crystal  space group  system  theory  remark  result
Mg$_{2}$Pt$_{3}$O$_{8}$ (magnesium platinum oxide)  R$\bar{3}$m, #166  +3% biaxial strain in the (10-10) plane  MACE-MPA-0 (machine-learned potential)  -  strain energy E$_{s}$ 13.65 meV per atom; mean biaxial stress (tension positive) 5.895 GPa
BaSrHf2O6  P4/mmm, #123  33% unlike-species pairs, P4/mmm ordering  PBE  -  cell length a 4.166 Å; cell parameter along the c axis 8.331 Å; crystallographic density D$_{x}$ 7.787 g cm⁻³; average nearest-neighbor distance 2.247 Å
Al$_{2}$Ga$_{6}$TeSe$_{7}$  P3m1, #156  -  r2SCAN  doubtful: it includes the strain energy of another functional's geometry  E$_{form}$ -0.69 eV/atom
RbV$_{2}$O$_{5}$ (rubidium vanadium oxide)  Pmmn, #59  -  LAK  doubtful: it includes the strain energy of another functional's geometry  E$_{form}$ -2.65 eV/atom
AgNaClBr  R3m, #160  -1.5% biaxial strain in the (0001) plane  PBEsol  without LO-TO splitting  highest Γ-point phonon frequency 175 cm-1
SbTaSe$_{4}$  P$\bar{6}$m2, #187  -3% biaxial strain in the (0001) plane, other dimensions held  rev-vdW-DF2  -  computed energy band gap 0.00 eV
Mn2PI  P-6m2  -  PW91  not the ground state  computed energy band gap 0.00 eV
Mg2CdHg3O6  R3  -1% biaxial strain in the (0001) plane  CHGNet 0.3.0 (machine-learned potential)  -  strain energy E$_{s}$ 0.728 meV per atom; mean biaxial stress (tension positive) -0.673 GPa